First-principles data

- intermediate of the gas-phase ligand exchange Rh(acac)(cod) + AlI3 → Rh(cod)I + Al(acac)I2, singlet, with both the old and the new bonds; acac: acetylacetonate, cod: 1,5-cyclooctadiene: ωB97M-V//ωB97X-D3(BJ) (remark: not checked against measurements) H(298 K) − ΣH(free reactants, 298 K) -153.1 kJ mol⁻¹
- pre-reaction complex of the gas-phase protolysis Sc(CH₃O)Cl₂ + CH₃OH → Sc(CH₃O)₂Cl + HCl, singlet state: PBE0-D3(BJ)//ωB97X-D3(BJ) (remark: not checked against measurements) H(298 K) − ΣH(free reactants, 298 K) -117.9 kJ mol⁻¹
- the product complex of the gas-phase abstraction VCl4 + CH3 → VCl3 + CH3Cl, triplet: PW6B95-D3(BJ)//ωB97X-D3(BJ) (remark: not checked against measurements) H(298 K) − ΣH(free reactants, 298 K) -155.4 kJ mol⁻¹
- product complex of the gas-phase reaction Mo(MeCp)(CO)2(NO) + SiH(OSiH3)3 → MoH(CO)2(NO) + Si(OSiH3)3(cyclo[C(CH3)CHCHCHCH]), singlet; second reactant: a molecular model of a hydride; surface modeled: silica: PBE0-D3(BJ)//ωB97X-D3(BJ) (remark: not checked against measurements) H(298 K) − ΣH(free reactants, 298 K) 128.2 kJ mol⁻¹
- gas-phase WBr₅ + SiCl₃ abstraction product complex before separation into WBr₄ and SiBrCl₃, spin triplet: r²SCAN-D4//ωB97X-D3(BJ) (remark: not checked against measurements; strong spin-orbit coupling is left out) H(298 K) − ΣH(free reactants, 298 K) -178.2 kJ mol⁻¹
- intermediate of the gas-phase addition Ta((CH3)3CN)(N(CH3)2)3 + SiH2Cl2 → Ta(SiH2ClNC(CH3)3)(N(CH3)2)3Cl, S = 0, new bonds formed and old bonds not yet broken: ωB97M-V//ωB97X-D3(BJ) (remark: not checked against measurements) H(298 K) − ΣH(free reactants, 298 K) -11.6 kJ mol⁻¹
- reactant complex (RC) for the insertion reaction Ta(CH₃)₃Cl₂ + SiCl₂ → Ta(SiCl₂CH₃)(CH₃)₂Cl₂ in the gas phase, singlet state: ωB97M-V//ωB97X-D3(BJ) (remark: not checked against measurements) H(298 K) − ΣH(free reactants, 298 K) -15.2 kJ mol⁻¹
- the product complex of the gas-phase oxygen transfer IrCl(CO)2 + N2O → IrOCl(CO)2 + N2, singlet: r²SCAN-D4//ωB97X-D3(BJ) (remark: not checked against measurements; strong spin-orbit coupling is left out) H(298 K) − ΣH(free reactants, 298 K) -52.5 kJ mol⁻¹
- the reactant complex of the gas-phase protolysis AlH(CH3)2 + (CH3)3CNH2 → AlH((CH3)3CNH)(CH3) + CH4, singlet: PW6B95-D3(BJ)//ωB97X-D3(BJ) (remark: not checked against measurements) H(298 K) − ΣH(free reactants, 298 K) -115.8 kJ mol⁻¹
- reactant complex of the gas-phase protolysis Ti(N(CH3)2)2Cl2 + HCOOH → Ti(N(CH3)2)(HCOO)Cl2 + HN(CH3)2, singlet state: PW6B95-D3(BJ)//ωB97X-D3(BJ) (remark: not checked against measurements) H(298 K) − ΣH(free reactants, 298 K) -39.1 kJ mol⁻¹
- entrance-channel complex of the gas-phase Ta(CH₃O)₅ + CH₃ → Ta(CH₃O)₄(HCHO) + CH₄ abstraction, calculated as a doublet: r²SCAN-D4//ωB97X-D3(BJ) (remark: not checked against measurements) H(298 K) − ΣH(free reactants, 298 K) -6.4 kJ mol⁻¹
- the reactant complex of the gas-phase protolysis Rh(C2H4)2(acac) + PH3 → Rh(C2H4)2(PH2) + Hacac, singlet; Hacac: acetylacetone (enol), acac: acetylacetonate: PBE0-D3(BJ)//ωB97X-D3(BJ) (remark: not checked against measurements) H(298 K) − ΣH(free reactants, 298 K) -49.9 kJ mol⁻¹